{"formula": "Ge1 Mn2 Na2 S6", "sg": "No. 12", "xc": "r²SCAN", "electron DOS effective mass [m₀]": 7.8, "NC (300 K) [cm⁻³]": 5.5e+20, "energy difference from the first conduction band to the next with the same spin [eV]": 0.01, "valence-band hole effective mass [m₀]": 3.9, "hole DOS effective mass [m₀]": 10, "effective density of states at the valence band edge at room temperature [cm⁻³]": 8e+20}
{"formula": "As1 Bi1 Rh1", "sg": "No. 14", "xc": "r²SCAN", "volume-normalised absorption cross-section of a small spherical particle in water over 400–700 nm [μm²/μm³]": 7.8, "volume-normalised absorption cross-section of a small spherical particle in water over 700–1350 nm [μm²/μm³]": 2.8}
{"formula": "N6 Np2 Pu3 U1", "sg": "No. 12", "xc": "r²SCAN", "formation energy per atom [eV atom⁻¹]": -1.6}
{"formula": "In3 Zn3 Zr2", "sg": "No. 47", "xc": "r²SCAN", "second-order elastic constant C44 [GPa]": 68.1, "second-order elastic constant C55 [GPa]": 64.8, "second-order elastic constant C66 [GPa]": 66.6}
{"formula": "Mo1 Rh1 Ta2", "sg": "No. 123", "xc": "r²SCAN", "calculated band gap with SOC [eV]": 0.00}
{"formula": "Co9 Nb2 W1", "sg": "No. 123", "xc": "r²SCAN", "absorptive part of the interband relative permittivity at 3 eV": 28, "absorptive part of the interband relative permittivity at 5 eV": 7.7}
{"formula": "Ba1 Cu1 Mg4", "sg": "No. 51", "xc": "r²SCAN", "B0 [GPa]": 29}
{"formula": "K2Be(SeO4)2·2H2O", "sg": "P21/c", "xc": "r2SCAN with spin–orbit coupling", "spin splitting ΔEVB [meV]": 0.00, "VB spin-splitting coefficient α [eV Å]": 0.00, "spin-orbit-induced spin splitting in the conduction band [meV]": 0.00, "SOC-induced spin-splitting parameter α (conduction band) [eV Å]": 0.00}